Calculated properties

compound & space group & case & method & remark & result \\
\hline
ScSnSbTe4 & Cm & - & r2SCAN+rVV10 & - & hole effective mass mh* harmonically averaged over directions 0.496 mₑ \\
Hf5S7Se3 & Cm & - & r2SCAN+rVV10+SOC & - & hole effective mass mh* harmonically averaged over directions 0.395 mₑ \\
TiSnPtS6 & R3 & nanosheet, 3 layers thick & r2SCAN+rVV10 & - & hole effective mass mh* harmonically averaged over directions 4.088 mₑ \\
Cu4LaSb3O4S2Se2 & I4mm & - & r2SCAN & - & hole effective mass mh* harmonically averaged over directions 0.692 mₑ; ΔE_mix vs. P4mm Cu2Sb2O2SSe and P4mm Cu2La2O2SSe -31.50 meV per atom \\
beta-arsenic telluride & - & nanosheet, 3 layers thick & r2SCAN+D3(BJ) & - & hole effective mass mh* harmonically averaged over directions 0.408 mₑ \\
Li6NCl3 & P-3m1 & - & PBEsol & - & hole effective mass mh* harmonically averaged over directions 1.143 mₑ; Hill shear modulus 27.98 GPa; E_Hill 67.79 GPa; elastic modulus C11 83.25 GPa; elastic modulus C12 23.51 GPa \\
K3Ag3As2 & R-3m & - & PBEsol+D3 & - & hole effective mass mh* harmonically averaged over directions 0.399 mₑ \\
Te2Se & R3m & - & TASK & - & hole effective mass mh* harmonically averaged over directions 0.362 mₑ \\
Ba2CaS3 & Immm & - & PBEsol & - & hole effective mass mh* harmonically averaged over directions 0.551 mₑ; Hill shear modulus 28.49 GPa; E_Hill 71.67 GPa; VRH Poisson's ratio 0.258; longitudinal wave speed cL in a polycrystal 4.690 km/s \\
beta-tellurium monoiodide & - & nanosheet, 2 layers thick & LDA & - & hole effective mass mh* harmonically averaged over directions 4.227 mₑ \\
Sr6AsP2At3 & C2/m & - & r2SCAN & - & hole effective mass mh* harmonically averaged over directions 0.694 mₑ; Hill shear modulus 18.68 GPa; E_Hill 46.34 GPa; ΔE_mix vs. R-3m Sr2PAt and R-3m Sr2AsAt 0.453 meV per atom; VRH Poisson's ratio 0.240; longitudinal wave speed cL in a polycrystal 3.341 km/s \\
K4AuCuAsP & Cm & - & vdW-DF-C09 & doubtful & hole effective mass mh* harmonically averaged over directions 2.045 mₑ \\
Cs2AlH3F2 & Amm2 & - & MGGAC & doubtful & hole effective mass mh* harmonically averaged over directions 4.692 mₑ \\
BaCaAg2SeTeF2 & Imm2 & - & r2SCAN & doubtful & hole effective mass mh* harmonically averaged over directions 0.554 mₑ \\
Pb4SnS3Se2 & Imm2 & - & HISS+SOC & doubtful: the gap is so narrow that the bands may be inverted & hole effective mass mh* harmonically averaged over directions 0.063 mₑ \\
CuBSSe & Cc & - & PBEsol & - & hole effective mass mh* harmonically averaged over directions 0.349 mₑ; Hill shear modulus 59.57 GPa; E_Hill 152.2 GPa; VRH Poisson's ratio 0.278; longitudinal wave speed cL in a polycrystal 6.161 km/s \\
Hg2TeO4 & P2/c & - & r2SCAN+D3(BJ) & doubtful & hole effective mass mh* harmonically averaged over directions 0.742 mₑ \\
ordered Mg0.6Zn0.3Hg0.1S0.2Te0.8 & Cm & - & r2SCAN & - & hole effective mass mh* harmonically averaged over directions 0.363 mₑ; ΔE_mix vs. R3m Mg3Zn2STe4 and R3m Mg3Hg2STe4 -4.981 meV per atom \\
CuAl2Se3I & Cm & - & r2SCAN+D3(BJ)-ATM & - & hole effective mass mh* harmonically averaged over directions 1.075 mₑ \\
La2ScInO6 & P21/c & - & LDA & doubtful & hole effective mass mh* harmonically averaged over directions 1.369 mₑ \\
ordered Sc0.4In0.6N & R3m & - & r2SCAN & - & hole effective mass mh* harmonically averaged over directions 0.529 mₑ \\
ordered KAl0.5Ga0.5Se2 & C2 & - & PBEsol & - & hole effective mass mh* harmonically averaged over directions 1.033 mₑ; Hill shear modulus 8.54 GPa; E_Hill 21.88 GPa; largest normal-mode wavenumber at the simulation cell's Brillouin-zone center 382.0 cm-1; ΔE_mix vs. C2/c KGaSe2 and C2/c KAlSe2 2.265 meV per atom; VRH Poisson's ratio 0.281 \\
CaPdO3 & Cmcm & - & LDA & - & hole effective mass mh* harmonically averaged over directions 2.027 mₑ \\
K2PtTeSe & C2/m & - & PBEsol & - & hole effective mass mh* harmonically averaged over directions 1.390 mₑ; ΔE_mix vs. Immm K2PtTe2 and Immm K2PtSe2 14.34 meV per atom \\